Simulation summary

At the HISS level, interstitial O in amorphous InGaZnO4 of low density (5.24 g/cm³) (at a site where it rests at charge 0 as a peroxide ion, with O bonded to Ga at 1.89 Å, Zn at 2.11 Å, and O bonded to Ga at 1.93 Å, Zn at 2.18 Å) (remark: a learned potential made the glass; not checked against measurements, and a related check on crystals missed; a single hole may be bound too weakly; one site in one model; a lower form of another sort isn't counted) shows a (0/-1) level's depth below the conduction band minimum of 0.55 eV, a (-1/-2) level's depth below the conduction band minimum of 2.39 eV, a (0/-1) level relative to the valence band maximum of 2.83 eV and a (-1/-2) level relative to the valence band maximum of 0.99 eV.
According to ωB97M-V/C-PCM//B3LYP-D4, the wet-etch step in which aqueous F⁻ breaks the Sn-O bond of the SnO2 cluster model Sn(OH)3-OSn(OH)3 (3 further explicit waters, etchant at 1 mol/L, an alternative to the lowest path found, a path on which the metal first binds the new group) (remark: this method missed its lab check; the metal has fewer neighbors than in many solids, so may react far more easily than its film; the metal may hold too few waters; ωB97M-V's barriers on metals are below measured ones; forms with a further bridge, which can be much lower, were left out) has a ΔG‡ at 25 °C (maximum rise in G from the reactants or any prior minimum) of 58.5 kJ mol⁻¹.
At the transition-state theory on optB88-vdW//r2SCAN+rVV10 level, the reaction Si-H* + HfCl4 → Si-Cl* + HfHCl3 at a full inhibitor layer of butylphosphonic acid (bound by BuPO3H2 + H* → PC4H10O3* + H2; 5.1 per nm²), less one molecule per cell, on Si(100)-(2×1):H with one H per dimer atom (1.18 nm² cell, gas at 10 Pa) (remark: not checked against measurements; with estimated vibrations) shows a log10 of the net rate per site in s⁻¹ at 150 °C, ignoring competing reactions of -11.0, a log10 of the net rate per site in s⁻¹ at 250 °C, ignoring competing reactions of -8.9 and a log10 of the net rate per site in s⁻¹ at 350 °C, ignoring competing reactions of -7.5.
At the rev-vdW-DF2 level, Rh2Si [Pnma] shows a nearest-neighbor Rh-Rh distance of 2.780 Å and a shortest Rh-Si interatomic distance of 2.404 Å.